Computed values

Q: What does HSE06 hybrid DFT give for In<sub>4</sub>Bi (P-3m1, #164)?
A: The N(E) within ~0.2 eV of E<sub>F</sub> is 0.377 states/eV per atom.